Crystal & Theory & Remark & per-path rate constant for interlayer hopping down the step at 25 °C [s⁻¹] & per-path rate constant for interlayer hopping down the step at 100 °C [s⁻¹] & per-path rate constant for interlayer hopping down the step at 250 °C [s⁻¹] & per-path rate constant for interlayer hopping down the step at 400 °C [s⁻¹] \\
\hline
lone Os adatom at a B-type step edge on the Os(0001) surface & transition-state theory on RPBE with r2SCAN+rVV10's prefactor & the same calculation in r2SCAN+rVV10 missed its lab check on barriers & 760 & 68000 & 1.2e+07 & 2e+08 \\
isolated Mn atom adsorbed at the B-type ledge of Pt(111) (triangular microfacet geometry) & transition-state theory on PBEsol & the same calculation in r2SCAN+rVV10 missed its lab check on barriers & 9100 & 450000 & 3.9e+07 & 4.6e+08 \\